Within rev-vdW-DF2, a nanosheet of MoTaSe4 is found to have a vacuum work function of 5.64 eV.

A nanosheet of HfSrTe6 (in-plane εxx = εyy = +1%) was studied in PBEsol (remark: doubtful), where its vacuum work function equals 5.14 eV.

Within SCAN, a nanosheet of ReSSe (remark: doubtful) is found to have a vacuum work function of 4.17 eV.

A nanosheet of Nb2PdS4Se2 was studied in PBE, where its vacuum work function equals 5.60 eV.

A nanosheet of Zn2NF (zinc nitride fluoride) was studied in WC (remark: doubtful), where its vacuum work function equals 3.84 eV.

Within PBEsol, a nanosheet of ReMo2WTe8 is found to have a vacuum work function of 3.22 eV.

Within LDA, a sheet of TiSSe is found to have a vacuum work function of 5.63 eV.

Within WC, a sheet of NbWTe3S is found to have a vacuum work function of 5.03 eV.